Simulation summary

With rSCAN, we obtain for CdZnAl4O8 (F-43m) (remark: doubtful: it includes the strain energy of another functional's geometry) a formation enthalpy of -2.8 eV atom⁻¹.
Calculations on LiCuCl₂ (P4/mmm, #123) with PBE yield a formation enthalpy of -1.0 eV atom⁻¹.
Calculations on AuCu₂Cl₃ (P3m1, #156) with PBE (remark: doubtful: it includes the strain energy of another functional's geometry) yield a formation enthalpy of -0.2 eV atom⁻¹.
With r2SCAN+rVV10, we obtain for InCuNiSn (F4̄3m, #216) (remark: doubtful: it includes the strain energy of another functional's geometry) a formation enthalpy of 0.4 eV atom⁻¹.
With SevenNet-0 (machine-learned potential), we obtain for NaCl-type WN a formation enthalpy of 0.2 eV atom⁻¹. In experiments on WN (δ, WC-type, P-6m2), the formation enthalpy is -24.5 kJ/mol, or -0.127 eV/atom (298 K).
With PBEsol, we obtain for Hf₄VC₅ (R3̄m, #166) a formation enthalpy of -0.9 eV atom⁻¹.
With PBEsol, we obtain for NiSbS₂Te₂ (P6̄m2, #187) a formation enthalpy of 0.0 eV atom⁻¹.
With MACE-MPA-0 (machine-learned potential), we obtain for HfSi₇C₈ (P3m1, #156) a formation enthalpy of -0.2 eV atom⁻¹.